## ScIn$_{2}$SbSe$_{3}$Te$_{3}$ (Imm2)
PET-OMat-S (machine-learned potential) results
V/N: 29.4 Å³ per atom

## ordered Hg$_{0.5}$Zn$_{0.5}$Se$_{0.5}$Te$_{0.5}$ (R3m)
Stillinger-Weber (force field) results
V/N: 27.7 Å³ per atom

## TaMoN2 (P3), Sn substituting for Mo (site 2 of 3), 1 in 9
GGA-PBEsol results
electronic density of states near the Fermi level (within about 0.4 eV): 0.450 states/eV per atom

## ThSb$_{2}$ (P4/nmm), (100) surface, t$_{film}$ = 10.9 Å
rev-vdW-DF2 results
workfunction: 4.29 eV

## ordered In$_{0.5}$Ga$_{0.5}$As$_{0.5}$Sb$_{0.5}$ (R3m), Sn$_{As}$ center, +1.5% biaxial strain in the (0001) plane (indexed on the ordered cell), 1 in 7
GGA-PBEsol results
remark: doubtful: it includes the strain energy of another functional's geometry
ΔE$_{sub}$: 0.31 eV

## NaHS (P2$_{1}$/m), V$_{H}^{×}$ center, 36-site supercell
WC results
calculated largest eigenvalue gap in the neighborhood of the Fermi level: 2.973 eV
calculated gap between the highest occupied and lowest unoccupied levels: 0.032 eV

## CuAu$_{2}$ (P$\bar{3}$m1)
GGA-PBEsol results
cell parameter a: 2.825 angstrom
cell length c: 6.649 angstrom
ρ: 16.53 g/cm3
average nearest-neighbor distance ⟨d$_{NN}$⟩: 2.654 angstrom
minimum nearest-neighbour distance: 2.654 angstrom

## GeHfO4 (P63mc)
HSE06@PBE results
calculated band-gap energy: 6.27 eV